compound  theory  formation energy (reference: atom in c-Si) [eV]
Si hopping along Si⁰-Si²⁺-O at a Si(001)/SiO2 interface, model A (entry 38: Si-Si 2.34 Å, Si-O-Si 143°)  PET-MAD (a learned potential)  4.05